crystal; symmetry; functional; volume per atom [A^3/atom]
Zr5Sn4; P63/mcm; r²SCAN+rVV10; 22.1